Calculated properties

We ran DFT (r2SCAN) on Ba2UO2Br2F4 [C2/m] and found that its ρ is 5.57 g/cm^3, its energy above the lowest-energy combination of other phases is 43 meV per atom and its cohesive energy per atom is 5.36 eV atom⁻¹.

When Pb3Pt7Se12 [Cm] is calculated with HSE06 with spin-orbit coupling, the energy gap Eg from the HSE06 hybrid functional with spin–orbit interaction is 1.05 eV, the HSE06 spin splitting at the valence band maximum is 36 meV, the HSE06 spin-splitting energy ΔE at the CBM is 13 meV, the HSE06 k-linear spin-splitting coefficient at the CBM is 0.31 eV Å, the Rashba character of the spin texture around the conduction band minimum in HSE06 is 100 % and the proportion of conduction band edge spin polarization along one axis, HSE06 hybrid functional is 53 %.

We ran r2SCAN+rVV10 on LiBaAgSe2 [P3m1] and found that its computed minimum vertical gap between the valence and conduction bands is 1.73 eV.

We ran DFT (r2SCAN) on LiBS2 [I-42d] and found that its inverse absorption coefficient α⁻¹ at 30.4 nm from time-dependent density functional theory is 201.0 nm, its inverse absorption coefficient α⁻¹ at 58.4 nm from time-dependent density functional theory is 13.6 nm, its TDDFT reflectance at 30.4 nm is 0.32 %, its TDDFT reflectance at 58.4 nm is 15.9 % and its attenuation length at λ = 30.4 nm normalized to its value at λ = 58.4 nm is 14.8.

When PtZnSi [Pnma] is calculated with DFT (r2SCAN), the average volume per atom is 15 Å³/atom.

When LaNi4Al [Cmmm] is calculated with DFT (r2SCAN), the average volume per atom is 15 Å³/atom.

We ran Boltzmann transport with scattering in proportion to the density of states (r2SCAN's bands fitted to HSE06's, with spin-orbit coupling) on YTeCl [Pmmn] (temperature: 600, bands: hse06, doping: 20) and found that its Seebeck coefficient α with DOS-proportional scattering at an n-type carrier density of 10²⁰ cm⁻³ and 600 K is -225 uV/K and its thermoelectric power for 10²⁰ holes/cm³ at 600 K in the DOS scattering model is 142 uV/K.

We ran r2SCAN+D4 on Ge2Se3Cl2 [Imm2] and found that its average volume per atom is 28 Å³/atom.